First-principles data

1. monoclinic Hg2BeTe3 (Cc): HSE06 calculated smallest valence-to-conduction band separation at the same k-point 1.17 eV, calculated band gap with SOC 0.89 eV